In2S3 (space group R-3c), (11-20) surface, 6.6 Å film / r2SCAN meta-GGA / ionization energy 6.38 eV
MgSb2F8 (space group C2/m, #12), 2D form, 2 layers / PBEsol+D3(BJ) / ionization energy 6.66 eV
RuNiLaBaO6 (space group I-4, #82), (100) surface plane, 5.5 Å film / r2SCAN meta-GGA (remark: doubtful: the run may have ended in a false, metastable or unconverged electronic or spin state) / ionization energy 4.69 eV
Re2Mo3S7Te3 (space group Cm, #8), 2D form, 1 layer / HSE06+D3(BJ) (remark: doubtful: this k-mesh is coarse for a metal) / ionization energy 5.54 eV
ReZrS4, Nb replacing Re (NbRe) in a sheet, 1 in 6 / r2SCAN meta-GGA / ionization energy 5.79 eV
Tl2PdCl6 (space group Fm-3m, #225), (111) surface plane, 11.2 Å film / optB88-vdW / ionization energy 7.17 eV
CdBeSe2 (space group Pmn21, #31), (100) surface plane, 11.7 Å film / r2SCAN meta-GGA / ionization energy 6.14 eV
NaC (space group Immm, #71), (010) surface plane, 16.2 Å film / WC / ionization energy 5.18 eV
Sn2InSbTe5 (space group Cmc21), sheet, 1 layer / rVV10 / ionization energy 4.71 eV
La2Sr2O5 (space group Cmce, #64), (001) surface plane, 10.2 Å film / vdW-DF-C09 / ionization energy 3.71 eV
MnSc2Mg2S6, film with its surfaces parallel to the (110) planes, about 10 Å thick (on the ordered crystal's own axes) / DFT (PBEsol) / ionization energy 4.80 eV
CdZn4S2Se3 (space group Imm2), (100) surface, 7.9 Å film / HSE06 hybrid DFT / ionization energy 6.42 eV
CuSnBaSe3 (space group P21/m, #11), (010) surface plane, 8.3 Å film / v2-sregTM / ionization energy 4.11 eV
Bi4Sb2Se4Te5 (space group Cm, #8), 2D form, 1 layer / r2SCAN+rVV10 (remark: doubtful) / ionization energy 5.41 eV
ScLuY2O6 (space group P21/c, #14), (010) surface plane, 8.2 Å film / HSE06 hybrid DFT / ionization energy 6.52 eV
MgCd2SSe2 (space group Cmc21), (010) surface, 7.3 Å film / r2SCAN meta-GGA / ionization energy 6.22 eV